Calculated properties

- CaZnSbH (P3m1), neutral Sb vacancy, 36-atom cell: DFT-r2SCAN average displacement of first-nearest-neighbor atoms away from the defect site -0.891 Å, greatest distance moved by any host atom 0.891 Å
- CsNa₂H₃ (Immm), neutral missing Cs atom (v_Cs), 30-atom host supercell: DFT-r2SCAN average displacement of first-nearest-neighbor atoms away from the defect site 0.174 Å, greatest distance moved by any host atom 0.229 Å
- Sr₂Zn₃InAl₄ (P4̄m2), neutral antisite In on the Al sublattice (In_Al) (site 2 of 3), 30-atom host supercell: DFT-r2SCAN average displacement of first-nearest-neighbor atoms away from the defect site 0.091 Å, greatest distance moved by any host atom 0.092 Å
- Sc₃HfSn₂C₂ (P3m1), neutral missing C atom (v_C) (next to 3 Hf and 3 Sc), 32-atom host supercell: DFT-r2SCAN average displacement of first-nearest-neighbor atoms away from the defect site 0.073 Å, greatest distance moved by any host atom 0.079 Å
- Ca₂RhAu₃Ga₄ (P4̄m2), neutral antisite Rh on the Au sublattice (Rh_Au) (4-fold site), 30-atom host supercell: DFT-r2SCAN average displacement of first-nearest-neighbor atoms away from the defect site -0.118 Å, greatest distance moved by any host atom 0.118 Å
- Hf3Ir2Au3 (P-62m), neutral Ir vacancy, 24-atom cell: DFT-r2SCAN average displacement of first-nearest-neighbor atoms away from the defect site -0.086 Å, greatest distance moved by any host atom 0.203 Å
- In₃Ga₄AlSb₈ (Cm), neutral antisite Al on the Ga sublattice (Al_Ga) (site 3 of 4), 48-atom host supercell: DFT-r2SCAN average displacement of first-nearest-neighbor atoms away from the defect site 0.010 Å, greatest distance moved by any host atom 0.011 Å
- La₂SbSe (P4/mmm), neutral missing Se atom (v_Se), 32-atom host supercell: DFT-r2SCAN average displacement of first-nearest-neighbor atoms away from the defect site 0.102 Å, greatest distance moved by any host atom 0.104 Å
- Ca₄Zn₃In (I4/mmm), neutral missing Zn atom (v_Zn) (site 2 of 2), 32-atom host supercell: DFT-r2SCAN average displacement of first-nearest-neighbor atoms away from the defect site 0.026 Å, greatest distance moved by any host atom 0.095 Å
- Ba₃Sr₃Ca₈ (P1̄), neutral missing Ca atom (v_Ca) (next to 4 Ba, 6 Ca and 2 Sr), 28-atom host supercell: DFT-r2SCAN average displacement of first-nearest-neighbor atoms away from the defect site -0.015 Å, greatest distance moved by any host atom 0.210 Å
- Sc₂Pd₃Sn₂ (R3m), neutral missing Pd atom (v_Pd) (14-fold site), 28-atom host supercell: DFT-r2SCAN average displacement of first-nearest-neighbor atoms away from the defect site -0.033 Å, greatest distance moved by any host atom 0.070 Å
- Sc₅PS₄ (Immm), neutral missing Sc atom (v_Sc) (site 3 of 3), 30-atom host supercell: DFT-r2SCAN average displacement of first-nearest-neighbor atoms away from the defect site 0.013 Å, greatest distance moved by any host atom 0.053 Å
- CaPtP (Pmc2₁), neutral missing Pt atom (v_Pt) (site 1 of 2), 24-atom host supercell: DFT-r2SCAN average displacement of first-nearest-neighbor atoms away from the defect site -0.003 Å, greatest distance moved by any host atom 0.243 Å
- Ti₂PdSi₂ (C2/m), neutral antisite Si on the Pd sublattice (Si_Pd), 30-atom host supercell: DFT-r2SCAN average displacement of first-nearest-neighbor atoms away from the defect site 0.010 Å, greatest distance moved by any host atom 0.175 Å
- ZnHfN₂ (I4̄2d), neutral missing N atom (v_N), 32-atom host supercell: DFT-r2SCAN average displacement of first-nearest-neighbor atoms away from the defect site -0.087 Å, greatest distance moved by any host atom 0.108 Å
- ScIn₆GaN₈ (Pm), neutral missing In atom (v_In) (site 5 of 6), 32-atom host supercell: DFT-HSE06 average displacement of first-nearest-neighbor atoms away from the defect site 0.206 Å, greatest distance moved by any host atom 0.316 Å